Calculated properties

| Formula | Symmetry | System | Theory | Remark | Result |
|---|---|---|---|---|---|
| HfNb₅C₆ | No. 12 | - | DFT-r2SCAN | - | cell volume per atom 11 Å³/atom |
| Ni5O6 | C2/m | (10-1) surface | DFT-r2SCAN | on (10−1), next to Ni and O | r2SCAN H₂* dissociation barrier 0.81 eV; E_a(H₂(g) dissociative adsorption, r2SCAN) 0.596 eV; r2SCAN dissociative adsorption energy of H₂ (adjacent fragments) 0.00 eV; TS energy for H₂ bond scission calculated with the r2SCAN meta-GGA 0.60 eV |
| ScNi (1 1 1) | No. 221 | NSP calculation | r2SCAN+rVV10 | - | E_surf 1.9 J m-2 |
| Ag₁₆Ga₈AlB₇Se₃₂ | No. 82 | - | DFT-HSE06 | - | theoretical band gap in the presence of spin-orbit coupling 1.84 eV; mass per unit volume 5.69 g/cm3; E_hull (compound itself excluded from the hull) 23 meV/atom |